At the PET-OMat-S (machine-learned potential) level, hexagonal Fe<sub>3</sub>Ge (+2.4% uniaxial strain along [0001], other dimensions held) shows an energy relative to the unstrained cell of 4.868 meV/atom and a uniaxial stress, positive in tension of 5.328 GPa.

At the PBEsol level, corundum-type V<sub>2</sub>O<sub>3</sub> (R-3c, #167) (+2.25% shear strain between [0001] and [11-20]) (remark: doubtful) shows an energy relative to the unstrained cell of 2.460 meV/atom and a shear stress of 3.717 GPa.

According to N12, Cu2CdGeTe4 (I-42m) (+3% shear strain between [110] and [001]) has an energy relative to the unstrained cell of 2.203 meV/atom and a shear stress of 0.852 GPa.

At the r²SCAN level, orthorhombic Sn<sub>3</sub>Pt<sub>2</sub>IrRu<sub>3</sub>Ti<sub>3</sub> (Imm2, #44) (+2.25% uniaxial strain along [100]) shows an energy relative to the unstrained cell of 4.041 meV/atom and a uniaxial stress, positive in tension of 3.730 GPa.

According to HISS, cubic Pt<sub>7</sub>Co (Fm-3m, #225) (-2% biaxial strain in the (001) plane) (remark: doubtful) has an energy relative to the unstrained cell of 12.65 meV/atom and a mean in-plane stress, positive in tension of -6.779 GPa.

According to bond-order (force field), sphalerite ZnTe (+3.38% shear strain between [110] and [001]) has an energy relative to the unstrained cell of 2.568 meV/atom and a shear stress of 0.882 GPa.

According to PBEsol, Hf3NbO8 (Cmmm) (-1% uniaxial strain along [001]) has an energy relative to the unstrained cell of 0.669 meV/atom and a uniaxial stress, positive in tension of -1.958 GPa.

At the PET-OMat-S (machine-learned potential) level, orthorhombic Sc<sub>2</sub>Se<sub>2</sub>Te (Immm, #71) (-1% biaxial strain in the (001) plane) shows an energy relative to the unstrained cell of 2.048 meV/atom and a mean in-plane stress, positive in tension of -1.228 GPa.

According to r²SCAN, IrIn6O12 (R-3) (+0.5% uniaxial strain along [0001]) has an energy relative to the unstrained cell of 0.135 meV/atom and a uniaxial stress, positive in tension of 0.927 GPa.

At the SevenNet-0 (machine-learned potential) level, Ti4Al3 (P6/mmm) (+2% uniaxial strain along [11-20], other dimensions held) shows an energy relative to the unstrained cell of 2.982 meV/atom and a uniaxial stress, positive in tension of 2.819 GPa.

According to SevenNet-0 (machine-learned potential), tetragonal Ir<sub>8</sub>Fe (I4/mmm, #139) (+3% biaxial strain in the (001) plane, other dimensions held) has an energy relative to the unstrained cell of 39.17 meV/atom and a mean in-plane stress, positive in tension of 13.10 GPa.

At the rVV10 level, monoclinic C<sub>6</sub>H<sub>9</sub>N<sub>3</sub>S<sub>2</sub> (P2<sub>1</sub>, #4) (+3% biaxial strain in the (001) plane, other dimensions held) shows an energy relative to the unstrained cell of 0.948 meV/atom and a mean in-plane stress, positive in tension of 0.454 GPa.